First-principles data

We ran r2SCAN meta-GGA on substitutional Mg on the Si site at the Si-terminated CoSi2(111)/Ta-terminated WC-type TaN(0001) coincidence interface (energetically preferred site, 0.86 nm² of interface per solute atom, 7:12 surface cells matched at 10.9°, mismatch strain of -2.2% and -2.2% taken up by TaN) (remark: an idealized interface, with no sites tried inside the TaN) and found that its distance from the Mg solute to the nearest Co atom is 2.48 Å, its distance from the Mg solute to the nearest Si atom is 2.65 Å, its Bader charge of solute Mg is 1.60 e and its magnesium solute atomic volume from Voronoi analysis is 15.3 Å³.